First-principles data

With HSE06 + SOC, we obtain for hole transport in InCu4Y (No. 216) a maximum PF/τ at 300 K of 45 ×10¹⁰ W/(m K² s), a maximum PF/τ at 600 K of 140 ×10¹⁰ W/(m K² s) and a maximum PF/τ at 900 K of 220 ×10¹⁰ W/(m K² s).

With DFT (r2SCAN), we obtain for Ru5Sc6Si (No. 65) a T_c using a Morel–Anderson pseudopotential μ* of 0.10 of 0.00 K and a T_c using a Morel–Anderson pseudopotential μ* of 0.16 of 0.00 K.

Calculations on AlAuHf (No. 216) (at 600 K) with DFT (r2SCAN) yield a frequency ω at which the normalized cumulative κ_L reaches 50% of 58 cm^-1 and a frequency ω at which the normalized cumulative κ_L reaches 90% of 101 cm^-1.

With HSE06 + SOC, we obtain for hole transport in Mg(H2PO4)2·2H2O (No. 14) (remark: The holes are so heavy that they may hop rather than move in bands, which the calculation assumes) a maximum PF/τ at 300 K of 6.1 ×10¹⁰ W/(m K² s), a maximum PF/τ at 600 K of 5.3 ×10¹⁰ W/(m K² s) and a maximum PF/τ at 900 K of 4.4 ×10¹⁰ W/(m K² s).

Calculations on LAO (No. 63) with DFT (r2SCAN) yield an average frequency weighted by the La partial VDOS of 134 cm^-1, an average frequency weighted by the Al partial VDOS of 490 cm^-1 and an average frequency weighted by the O partial VDOS of 432 cm^-1.

Calculations on 1T-ZrTe2 (P-3m1) with r2SCAN+rVV10 yield a root-mean-square displacement of zirconium along the c axis at 298 K of 0.104 angstrom, a square root of the mean-square displacement (MSD) of Zr along an axis normal to c at 298 K of 0.094 angstrom, a root-mean-square displacement of tellurium along the c axis at 298 K of 0.092 angstrom and a square root of the mean-square displacement (MSD) of Te along an axis normal to c at 298 K of 0.089 angstrom.

With DFT (r2SCAN), we obtain for Sr7HfB6O18 (No. 148) an average frequency weighted by the Sr partial VDOS of 131 cm^-1, an average frequency weighted by the Hf partial VDOS of 165 cm^-1, an average frequency weighted by the B partial VDOS of 898 cm^-1 and an average frequency weighted by the O partial VDOS of 459 cm^-1.

Calculations on Zn2PtO4 (Imma) with DFT (r2SCAN) yield an average frequency weighted by the Zn partial VDOS of 181 cm^-1, an average frequency weighted by the Pt partial VDOS of 203 cm^-1 and an average frequency weighted by the O partial VDOS of 479 cm^-1.

With r2SCAN + SOC, we obtain for hole transport in SnTl2O3 (No. 62) a Seebeck coefficient at 300 K and a carrier concentration of 1e+18 cm⁻³ of 595 uV/K, a Seebeck coefficient at 300 K and a carrier concentration of 1e+19 cm⁻³ of 397 uV/K, a Seebeck coefficient at 300 K and a carrier concentration of 1e+20 cm⁻³ of 199 uV/K and a Seebeck coefficient at 300 K and a carrier concentration of 1e+21 cm⁻³ of 20 uV/K.

Calculations on InFeF6 (No. 148) with r2SCAN+U yield a root-mean-square displacement of iron along the c axis at 298 K of 0.081 angstrom, a square root of the mean-square displacement (MSD) of Fe along an axis normal to c at 298 K of 0.088 angstrom, a root-mean-square displacement of indium along the c axis at 298 K of 0.082 angstrom, a square root of the mean-square displacement (MSD) of In along an axis normal to c at 298 K of 0.089 angstrom, a root-mean-square displacement of fluorine along the c axis at 298 K of 0.123 angstrom and a square root of the mean-square displacement (MSD) of F along an axis normal to c at 298 K of 0.119 angstrom.

Calculations on Hf5Si3 (No. 193) with DFT (r2SCAN) yield a frequency of the highest phonon mode of 378 cm^-1, a mean vibrational frequency of 194 cm^-1, a Debye temperature from the mean phonon frequency of 373 K, a widest phononic band gap of 54 cm^-1, a vibrational zero-point energy of 36.1 meV per atom and a gravimetric heat capacity at constant volume (298 K) of 0.187 J/g·K.

Calculations on PtNiO4 (No. 65) (at 300 K) with r2SCAN+U yield a lattice thermal conductivity along the a axis of 23 W/(m·K), a lattice thermal conductivity κ_l in the b direction of 14 W/(m·K) and a LTC along the c-axis of 73 W/(m·K).

With DFT (r2SCAN), we obtain for alpha-BiBO (remark: signs depend on the cell's orientation) a lattice contribution to the linear electro-optic coefficient r61 of -3.80 pm/V, a lattice contribution to the linear electro-optic coefficient r12 of -2.73 pm/V, a lattice contribution to the linear electro-optic coefficient r41 of 1.22 pm/V, a lattice contribution to the linear electro-optic coefficient r22 of -3.02 pm/V, a lattice contribution to the linear electro-optic coefficient r63 of 1.08 pm/V and a lattice contribution to the linear electro-optic coefficient r32 of -1.65 pm/V.

With DFT (r2SCAN), we obtain for Sr3BaSi2 (No. 26) a position of the strongest infrared absorption band of 164 cm^-1, an intensity of the strongest IR band of 1167 km/mol, an infrared intensity sum of 3965 km/mol and a highest polar longitudinal optical phonon frequency of 245 cm^-1.

Calculations on MgNi2O4 (I41/a) with r2SCAN+U yield an average frequency weighted by the Mg partial VDOS of 344 cm^-1, an average frequency weighted by the Ni partial VDOS of 309 cm^-1 and an average frequency weighted by the O partial VDOS of 468 cm^-1.

With HSE06 + SOC, we obtain for holes in gamma-Ca2SiO4 (Pnma) a Seebeck coefficient at 600 K and a carrier concentration of 1e+18 cm⁻³ of 778 uV/K, a Seebeck coefficient at 600 K and a carrier concentration of 1e+19 cm⁻³ of 579 uV/K, a Seebeck coefficient at 600 K and a carrier concentration of 1e+20 cm⁻³ of 381 uV/K and a Seebeck coefficient at 600 K and a carrier concentration of 1e+21 cm⁻³ of 185 uV/K.